Computed values

We ran LDA on a 6L WS$_2$ stack with AbA BcB AbA CaC BcB CaC stacking (registry given bottom first, anions in caps) (remark: not checked against measurements) and found that its E$_v$ vs. top-surface vacuum level is -5.181 eV and its CBM energy referenced to the top-surface vacuum level is -4.321 eV.
When the AbC BcA stacking configuration of the parallel MgCl$_2$-on-PtS$_2$ bilayer (sites labeled bottom to top, uppercase for anions and lowercase for cations, strained to the same lattice parameter) is calculated with HSE06 on r²SCAN+rVV10 geometries (remark: not checked against measurements), the E$_{VBM}$ − E$_{vac}$ (top-side vacuum, k at 0.50 of Γ→K) is -6.931 eV, the fraction of the VBM state localized on layer 1 from the bottom is 99 %, the fraction of the VBM state localized on layer 2 from the bottom is 1 %, the energy of the conduction band bottom at 0.46 of the Γ-to-M distance, measured from the vacuum level above is -4.298 eV, the wavefunction weight on layer 1 from the bottom at the conduction band edge E$_c$ is 99 % and the wavefunction weight on layer 2 from the bottom at the conduction band edge E$_c$ is 1 %.
We ran HSE06 on r²SCAN+rVV10 geometries on CdCl$_2$ on HfSe$_2$ (antiparallel heterobilayer, AbC AcB stacking) (sites labeled bottom to top, uppercase for anions and lowercase for cations, strained to the same lattice parameter) (remark: not checked against measurements) and found that its valence band edge E$_v$ at the zone centre relative to the vacuum above the top surface is -6.115 eV, its fraction of the VBM state localized on layer 1 from the bottom is 100 %, its fraction of the VBM state localized on layer 2 from the bottom is 0.00 %, its conduction band edge at M with respect to the vacuum level above the slab is -4.751 eV, its wavefunction weight on layer 1 from the bottom at the conduction band edge E$_c$ is 100 % and its wavefunction weight on layer 2 from the bottom at the conduction band edge E$_c$ is 0.00 %.
We ran rev-vdW-DF2 with spin-orbit coupling on a vdW bilayer of In$_2$S$_3$ with α-In$_2$Se$_3$-type layers stacked AbBcA BaCcB and their four-coordinate sides pointing away from each other (compressive normal stress of 4 GPa across the layers, letters run bottom to top, capital letters denote anions) (remark: not checked against measurements; a layer's own planes slip at some shifts, so it may keep its form only by symmetry) and found that its E$_{VBM}$ − E$_{vac}$ (top-side vacuum, k at 0.41 of Γ→K) is -5.271 eV, its fraction of the VBM state localized on layer 1 from the bottom is 50 %, its fraction of the VBM state localized on layer 2 from the bottom is 50 %, its E$_{CBM}$(Γ) − E$_{vac}$ (top side) is -4.693 eV, its wavefunction weight on layer 1 from the bottom at the conduction band edge E$_c$ is 50 % and its wavefunction weight on layer 2 from the bottom at the conduction band edge E$_c$ is 50 %.